{"compound": "filled skutterudite ThFe4P12", "method": "DFT-r2SCAN", "rms displacement along one axis at 0 K (Th) [Å]": 0.030, "rms displacement along one axis at 0 K (Fe) [Å]": 0.033, "rms displacement along one axis at 0 K (P) [Å]": 0.042}
{"compound": "neodymium oxyhydride", "space_group": "P4/nmm, No. 129", "system": "T/K = 300", "method": "DFT-r2SCAN", "cubic forces at classical thermal displacements percent of harmonic": 18, "four phonon percent of heat carrying phonons scattering": 4, "tunnelling percent of conductivity": 3}